[SG4] WIr2Rh (space group Amm2): average DOS within approximately ±0.4 eV of the Fermi level = 0.615 states/eV per atom